Simulation summary

At the r2SCAN meta-GGA level, an In atom (bonded to 6 O; 2.48 Å from the defect) at interstitial H (charge +1; as a hydroxyl; nearest metals Zn at 2.4 Å, In at 2.5 Å, Zn at 2.5 Å, In at 2.9 Å and Zn at 3.1 Å) in amorphous In-Zn oxide (In:Zn = 2:1) (remark: not checked against measurements; a learned potential made the glass; without the cell's charged background, about 0.2 eV higher per unit of positive charge; with the core hole its sign may differ) shows an initial-state In 1s binding-energy shift (relative to its element's mean in the defect-free film) of -0.21 eV and an initial-state In 1s binding-energy shift (relative to the same atom without the defect) of 0.23 eV. According to r2SCAN meta-GGA, an In atom (bonded to 6 O; 3.87 Å from the defect) at an O vacancy holding two H (charge 0; as two H on metals; the missing O was bonded to 3 In and 1 Ga; nearest metals Ga at 2.1 Å, In at 2.2 Å, In at 2.2 Å, In at 2.3 Å and In at 3.6 Å) in amorphous InGaO_x (In/Ga = 3/1) (remark: not checked against measurements; a learned potential made the glass; with the core hole its sign may differ) has an initial-state In 1s binding-energy shift (relative to its element's mean in the defect-free film) of -0.49 eV and an initial-state In 1s binding-energy shift (relative to the same atom without the defect) of -0.15 eV.